{"compound": "Hf4InC2Sb", "space_group": "P-6m2", "system": "at p = 7.5 GPa", "method": "SevenNet-l3i5 (machine-learned potential)", "atomic volume [Å3/atom]": 16.8}
{"compound": "Y8CoAg2", "space_group": "C2/m", "system": "+1.5% strain applied along the [001] axis", "method": "MACE-MPA-0 (machine-learned potential)", "strain energy [meV per atom]": 0.912, "longitudinal stress in uniaxial tension (+) or compression (−) [GPa]": 0.715}